Calculated properties

Crystal	System	Functional	Remark	Result
reaction CH3CH2OH* → CH2CH2OH* + H* on Ru(0001) precovered with 1.3 DMPD per nm²	1.59 nm² cell, dmpd: 2,4-dimethylpentadienyl	harmonic transition-state theory on r2SCAN+rVV10//rev-vdW-DF2	the same calculation in rev-vdW-DF2 missed its lab check on clean surfaces' barriers; any barrier to entering the layer is left out	log10 of the probability of reaction per impinging gas molecule at 300 °C, provided the layer does not block it -1.5
the reaction Ir(C2H4)2(Cp)* → Ir(C2H4)2* + (Cp)* on Ir(211) precovered with 7.7 NH per nm²	1.82 nm² cell	harmonic transition-state theory on r2SCAN+rVV10//rev-vdW-DF2	the same calculation in rev-vdW-DF2 missed its lab check on clean surfaces' barriers; may be too fast, as any rise to the separated fragments isn't counted	log10 of the probability of reaction per impinging gas molecule at 300 °C, provided the layer does not block it 0.0
dissociation of adsorbed Mo((CH3)3CN)2Cl2 into Mo((CH3)3CN)Cl2* plus (CH3)3CN* on molybdenum ((110) facet) preloaded with 24.0 B per square nanometre	simulation cell of 1.75 nm² in the surface plane	harmonic transition-state theory on rev-vdW-DF2	this method missed its lab check on clean surfaces' barriers; the barrier may be far too high, as the path may not begin at the reactant's lowest pose; the search may have missed a lower arrangement of the layer; may be too fast, as any rise to the separated fragments isn't counted	log₁₀ of the surface reaction probability per collision from the gas phase at 300 °C 0.0
the reaction HCOOH* → HCO* + OH* on Rh(111) precovered with 1.9 (EtCp) per nm²	1.57 nm² cell	harmonic transition-state theory on rev-vdW-DF2	this method missed its lab check on clean surfaces' barriers; any barrier to entering the layer is left out	log10 of the probability of reaction per impinging gas molecule at 300 °C, provided the layer does not block it -2.2
the reaction Co(CH2CHCH2)(CO)3* → Co(CH2CHCH2)(CO)2* + CO* on Si-terminated CoSi2(111) precovered with 8.1 H per nm²	1.49 nm² cell	harmonic transition-state theory on RPBE//rev-vdW-DF2	the layer has a lower arrangement that the search missed; any barrier to entering the layer is left out; may be too fast, as any rise to the separated fragments isn't counted	log10 of the probability of reaction per impinging gas molecule at 300 °C, provided the layer does not block it -12.1